{"compound": "ZnCd3SeTe3", "space_group": "Pmm2", "method": "r²SCAN", "mean electron mass [m_e]": 0.09}
{"compound": "Cs2Mg2SnTe4", "space_group": "C2/m", "method": "PBEsol", "remark": "doubtful", "mean electron mass [m_e]": 0.41}
{"compound": "PdO2F2", "space_group": "P-1", "method": "LDA+U", "mean electron mass [m_e]": 1.92}
{"compound": "ZnAlNO", "space_group": "Pca2_1", "method": "AK13", "mean electron mass [m_e]": 0.37}
{"compound": "Hf3S4Se2", "space_group": "P3m1", "method": "PBEsol+SOC", "mean electron mass [m_e]": 0.55}
{"compound": "K4IBrCl2F4", "space_group": "Amm2", "method": "vdW-DF-cx", "mean electron mass [m_e]": 1.43}
{"compound": "NaK3ZrSe4", "space_group": "P-43m", "method": "PBEsol", "mean electron mass [m_e]": 0.90}
{"compound": "Al4InNPAs3", "space_group": "Cm", "method": "r²SCAN", "mean electron mass [m_e]": 0.16}